Simulation summary

According to r2SCAN with HSE06 band edges, Cr_Zn in ordered ZnSiAs0.5P1.5 in C2, no. 5 has a (0/+1) thermodynamic transition level above the valence band edge of 0.54 eV, a donor ionization energy (0/+1) of 1.36 eV, an acceptor ionization energy (−1/0) of 1.39 eV and a (−1/0) thermodynamic transition level below the conduction band edge of 0.51 eV.

At the r2SCAN+rVV10 level, v_Mg[0] in zinc-blende magnesium selenide (Mg-rich conditions) shows an E_f of 5.90 eV.

According to r²SCAN, the (001) surface of Ba2CuO3 in Immm (ending in BaO over CuO, from the bulk band edges) has an ionization potential of 2.04 eV.

At the r2SCAN with HSE06 band edges level, Cl_O in silver monofluorophosphate (Ag2PO3F) in C2/c, no. 15 (on the 8f position with (x, y, z) = (0.15, 0.15, 0.11)) shows an E_ZPL (hole capture, initial charge -1) of 1.73 eV, a structural relaxation energy after a defect of charge -1 captures a hole of 0.54 eV, an average phonon energy for hole capture in charge state -1 of 46 meV, a classical hole capture barrier from the configuration coordinate diagram (initial charge -1) of 0.65 eV, a free-to-bound emission peak (radiative hole capture, initial q = -1) of 1.19 eV and an emission FWHM at room temperature for hole capture in charge state -1 of 0.44 eV.

According to HSE06, the (001) surface of BiSc3S6 in P21/m (ending in Sc over S, from the bulk band edges) has an ionization potential of 5.85 eV.

At the r²SCAN level, a Tl5Sm3(111) slab in Cmcm, no. 63 (top layer Sm, then Sm and 2 Tl) shows an average surface stress (fxx + fyy)/2 (positive in tension) of 1.4 N/m.

At the HSE06 level, the (101) surface of CuRuF7 in Imma (ending in F over Cu, from the bulk band edges) shows an ionization potential of 10.79 eV.

At the HSE06 level, the Al_Si–v_Si pair in zinc-blende silicon carbide (remark: Al_Si–v_Si(+1) can rearrange into a lower defect; Al_Si–v_Si(0) can rearrange into a lower defect; Al_Si–v_Si can rearrange into a lower defect) shows a (0/+1) thermodynamic transition level above the valence band edge of 0.07 eV and a donor ionization energy (0/+1) of 2.16 eV.